| crystal | space group | system | theory | remark | result |
|---|---|---|---|---|---|
| Ce2Rh3Al | R-3m | fixed La2Rh3Al cell | PBEsol | - | elastic stiffness c13 76.04 GPa; elastic stiffness c33 217.1 GPa; elastic stiffness c44 14.82 GPa; largest on-site spin moment 0.362 Bohr magnetons; Hill-averaged Poisson ratio 0.344; longitudinal sound velocity v_l (polycrystalline) 4.081 km/s |
| BAl4P4As | I-4 | - | PBEsol | - | elastic stiffness c13 69.68 GPa; elastic stiffness c33 148.6 GPa; elastic stiffness c44 68.68 GPa; Hill-averaged Poisson ratio 0.260; estimated Vickers hardness (empirical correlation) 8.171 GPa; longitudinal sound velocity v_l (polycrystalline) 7.704 km/s |
| AuPbSeF | P4/nmm | - | vdW-DF3-opt1 | - | elastic stiffness c13 59.77 GPa; elastic stiffness c33 76.20 GPa; elastic stiffness c44 24.54 GPa; Hill-averaged Poisson ratio 0.352; longitudinal sound velocity v_l (polycrystalline) 3.138 km/s; shear sound speed (polycrystalline) 1.499 km/s |
| SnHgS2 | P-3m1 | - | r2SCAN | - | elastic stiffness c13 5.42 GPa; elastic stiffness c33 18.79 GPa; elastic stiffness c44 4.41 GPa; Hill-averaged Poisson ratio 0.251 |
| NaLiTa2S4 | P-3m1 | - | rVV10 | - | elastic stiffness c13 39.30 GPa; elastic stiffness c33 136.9 GPa; elastic stiffness c44 44.42 GPa; Hill-averaged Poisson ratio 0.230; longitudinal sound velocity v_l (polycrystalline) 4.984 km/s; shear sound speed (polycrystalline) 2.952 km/s |
| InGeS3 | P-31m | - | rev-vdW-DF2 | - | elastic stiffness c13 9.74 GPa; elastic stiffness c33 32.16 GPa; elastic stiffness c44 7.05 GPa; Hill-averaged Poisson ratio 0.269 |
| MgIn2SiO6 | R-3 | - | r2SCAN | - | elastic stiffness c13 59.80 GPa; elastic stiffness c33 294.3 GPa; elastic stiffness c44 85.55 GPa; Hill-averaged Poisson ratio 0.246; longitudinal sound velocity v_l (polycrystalline) 6.930 km/s; shear sound speed (polycrystalline) 4.019 km/s |
| Fr2ZrH6 | P-3m1 | - | r2SCAN | - | elastic stiffness c13 7.23 GPa; elastic stiffness c33 15.68 GPa; elastic stiffness c44 9.12 GPa; Hill-averaged Poisson ratio 0.236; longitudinal sound velocity v_l (polycrystalline) 2.241 km/s; shear sound speed (polycrystalline) 1.318 km/s |
| Al3B3P4As2 | P3m1 | - | r2SCAN | - | elastic stiffness c13 48.88 GPa; elastic stiffness c33 271.2 GPa; elastic stiffness c44 60.00 GPa; Hill-averaged Poisson ratio 0.223; estimated Vickers hardness (empirical correlation) 10.70 GPa; longitudinal sound velocity v_l (polycrystalline) 7.883 km/s |
| FeSn5 | I4/mcm | - | r2SCAN | - | elastic stiffness c13 48.30 GPa; elastic stiffness c33 96.14 GPa; elastic stiffness c44 11.83 GPa; largest on-site spin moment 2.901 Bohr magnetons; Hill-averaged Poisson ratio 0.371; longitudinal sound velocity v_l (polycrystalline) 3.266 km/s |
| Ta2Sn | I4/mmm | - | r2SCAN | - | elastic stiffness c13 115.0 GPa; elastic stiffness c33 324.3 GPa; elastic stiffness c44 98.75 GPa; Hill-averaged Poisson ratio 0.280; longitudinal sound velocity v_l (polycrystalline) 4.612 km/s; shear sound speed (polycrystalline) 2.548 km/s |
| MnFe4Co2Pt | I4/mmm | - | r2SCAN | - | elastic stiffness c13 135.0 GPa; elastic stiffness c33 225.8 GPa; elastic stiffness c44 112.3 GPa; largest on-site spin moment 3.269 Bohr magnetons; atomic orbital magnetic moment (most magnetic element) 0.056 Bohr magnetons; Hill-averaged Poisson ratio 0.289 |
| ZnSc2SnO6 | R3 | - | PBEsol | - | elastic stiffness c13 109.9 GPa; elastic stiffness c33 229.2 GPa; elastic stiffness c44 59.67 GPa; Hill-averaged Poisson ratio 0.332; longitudinal sound velocity v_l (polycrystalline) 6.932 km/s; shear sound speed (polycrystalline) 3.479 km/s |
| Hf2TaRu | P4/mmm | - | PBEsol | - | elastic stiffness c13 130.0 GPa; elastic stiffness c33 236.3 GPa; elastic stiffness c44 91.04 GPa; Hill-averaged Poisson ratio 0.303; longitudinal sound velocity v_l (polycrystalline) 4.372 km/s; shear sound speed (polycrystalline) 2.326 km/s |
| MgZn4STe4 | I-4m2 | - | PBEsol | - | elastic stiffness c13 41.99 GPa; elastic stiffness c33 69.88 GPa; elastic stiffness c44 27.28 GPa; Hill-averaged Poisson ratio 0.318; longitudinal sound velocity v_l (polycrystalline) 3.969 km/s; shear sound speed (polycrystalline) 2.052 km/s |
| W2Co3Cu | R-3m | fixed Nb2Co3Cu cell | r2SCAN | - | elastic stiffness c13 157.7 GPa; elastic stiffness c33 385.3 GPa; elastic stiffness c44 57.37 GPa; largest on-site spin moment 1.961 Bohr magnetons; Hill-averaged Poisson ratio 0.360; longitudinal sound velocity v_l (polycrystalline) 4.935 km/s |
| Ti5Cu4Al | P4/mmm | fixed Ti5Ru4Al cell | PBEsol | - | elastic stiffness c13 130.8 GPa; elastic stiffness c33 147.5 GPa; elastic stiffness c44 74.51 GPa; largest on-site spin moment 0.577 Bohr magnetons; Hill-averaged Poisson ratio 0.378; longitudinal sound velocity v_l (polycrystalline) 5.556 km/s |
| InAlSbAs | P3m1 | - | r2SCAN | - | elastic stiffness c13 27.44 GPa; elastic stiffness c33 120.5 GPa; elastic stiffness c44 23.80 GPa; Hill-averaged Poisson ratio 0.275; estimated Vickers hardness (empirical correlation) 4.512 GPa; longitudinal sound velocity v_l (polycrystalline) 4.454 km/s |
| AlInSi2S6 | P312 | - | rev-vdW-DF2 | - | elastic stiffness c13 8.04 GPa; elastic stiffness c33 35.27 GPa; elastic stiffness c44 6.21 GPa; Hill-averaged Poisson ratio 0.268 |
| LaPt | P6_3/mmc | - | HSE06 | - | elastic stiffness c13 60.35 GPa; elastic stiffness c33 127.4 GPa; elastic stiffness c44 22.99 GPa; Hill-averaged Poisson ratio 0.381; longitudinal sound velocity v_l (polycrystalline) 3.333 km/s; shear sound speed (polycrystalline) 1.460 km/s |
| Ta2ZnC | R-3m | - | r2SCAN | - | elastic stiffness c13 116.5 GPa; elastic stiffness c33 286.7 GPa; elastic stiffness c44 114.1 GPa; Hill-averaged Poisson ratio 0.279; longitudinal sound velocity v_l (polycrystalline) 5.066 km/s; shear sound speed (polycrystalline) 2.805 km/s |
| MnBi2O6 | P-31m | - | PBEsol | not the ground state | elastic stiffness c13 120.2 GPa; elastic stiffness c33 180.3 GPa; elastic stiffness c44 93.53 GPa; largest on-site spin moment 2.523 Bohr magnetons; Hill-averaged Poisson ratio 0.338; longitudinal sound velocity v_l (polycrystalline) 5.296 km/s |
| Ca2MgS3 | P-3m1 | - | WC | - | elastic stiffness c13 40.75 GPa; elastic stiffness c33 115.1 GPa; elastic stiffness c44 49.90 GPa; Hill-averaged Poisson ratio 0.229; longitudinal sound velocity v_l (polycrystalline) 6.796 km/s; shear sound speed (polycrystalline) 4.028 km/s |
| Bi2CN2O2 | P6_3/mmc | - | GAM | - | elastic stiffness c13 72.80 GPa; elastic stiffness c33 152.2 GPa; elastic stiffness c44 14.54 GPa; Hill-averaged Poisson ratio 0.379; longitudinal sound velocity v_l (polycrystalline) 4.105 km/s; shear sound speed (polycrystalline) 1.813 km/s |